With transition-state theory on r2SCAN+rVV10, we obtain for the reaction O-[C6H12BO2]* + MoCl5 → O-MoCl4* + [C6H12BO2]Cl at a full inhibitor layer of pinacolborane (bound by HBpin + H* → BC6H12O2* + H2; 2.8 per nm²), less one molecule per cell, on amorphous SiO₂ with 4.1 OH per 100 Å² of surface (1.45 nm² cell, gas at 10 Pa) (remark: not checked against measurements; one patch of a glass that a learned potential made; the slab has a lower form; with estimated vibrations) a log10 of the pre-exponential factor for the reaction from the adsorbed state in s⁻¹ at 400 °C of 12.1 and a log10 k_fwd (k_fwd in s⁻¹, adsorbed reactant) at 400 °C of -1.4.

With transition-state theory on r2SCAN+rVV10, we obtain for the reaction toluidine → C7H8N* + H* (by N-H scission; toluidine = p-toluidine) on bare (0001) face of ruthenium (1.01 nm² cell, gas at 10 Pa) (remark: this method missed its lab check on sticking probabilities; with estimated vibrations) a log10 of the pre-exponential factor for the reaction from the adsorbed state in s⁻¹ at 250 °C of 13.3 and a log10 k_fwd (k_fwd in s⁻¹, adsorbed reactant) at 250 °C of 5.8.

With transition-state theory on r2SCAN+rVV10, we obtain for the reaction SiH(NMe2)3 → SiH(NMe2)2* + NMe2* (SiH(NMe2)3 = tris(dimethylamino)silane) on bare (110) face of tungsten (1.13 nm² cell, gas at 10 Pa) (remark: this method missed its lab check on sticking probabilities; with estimated vibrations) a log10 of the pre-exponential factor for the reaction from the adsorbed state in s⁻¹ at 250 °C of 13.6 and a log10 k_fwd (k_fwd in s⁻¹, adsorbed reactant) at 250 °C of 11.3.